First-principles data

According to r2SCAN meta-GGA, a (001)-oriented surface of W5Ge2 (space group I4/mmm) has an E_vac − E_F of 4.55 eV.